First-principles data

r²SCAN gives tetragonal CuNiRh (space group P4mm, #99) a density of 10.29 g/cc, a mean nearest-neighbor separation of 2.525 Å, an a-axis length of 2.612 Å, a c-axis length of 10.64 Å and a ⟨d⟩ from the Rh site to its 12 NNs of 2.611 Å.

r²SCAN predicts that monoclinic HgCdTeSe (space group Cm, #8) has a density of 6.714 g/cc, a mean nearest-neighbor separation of 2.710 Å, an a-axis length of 14.91 Å, a unit-cell parameter b of 4.511 Å, a c-axis length of 7.765 Å and a cell angle beta (conventional cell) of 100.3 degrees.

r2SCAN+rVV10 predicts that trigonal Pt2NbSSe5 (space group P3m1, #156) has a density of 7.768 g/cc, a mean nearest-neighbor separation of 2.519 Å, an a-axis length of 3.617 Å, a c-axis length of 17.17 Å and a ⟨d⟩ from the Nb site to its 6 NNs of 2.626 Å.

HSE gives tetragonal NbInO3 (space group P4mm, #99) a density of 5.126 g/cc, a mean nearest-neighbor separation of 2.034 Å, an a-axis length of 3.808 Å and a ⟨d⟩ from the In site to its 8 NNs of 2.892 Å.

r²SCAN gives orthorhombic InSc2Hf6 (space group Immm, #71) a density of 10.51 g/cc, a mean nearest-neighbor separation of 3.136 Å, an a-axis length of 4.369 Å, a unit-cell parameter b of 9.571 Å, a c-axis length of 9.637 Å and an average distance from Sc to its 12 nearest neighbors of 3.168 Å.

r²SCAN gives monoclinic Cu6Pt3Ni2Co (space group C2/m, #12) a density of 12.60 g/cc, a mean nearest-neighbor separation of 2.527 Å, an a-axis length of 4.562 Å, a unit-cell parameter b of 7.903 Å, a c-axis length of 8.492 Å and a cell angle beta (conventional cell) of 100.4 degrees.

r2SCAN+rVV10 gives Pb2GeO4 (space group P1) a density of 8.118 g/cc, a mean nearest-neighbor separation of 1.985 Å, an a-axis length of 4.927 Å, a unit-cell parameter b of 5.608 Å, a c-axis length of 8.215 Å and a mean first-shell distance ⟨R⟩ for the Ge site of 1.898 Å.

HSE predicts that trigonal Cu2BaSe2 (space group P-3m1, #164) has a density of 6.061 g/cc, a mean nearest-neighbor separation of 2.660 Å, an a-axis length of 4.273 Å, a c-axis length of 7.316 Å and a ⟨d⟩ from the Ba site to its 6 NNs of 3.214 Å.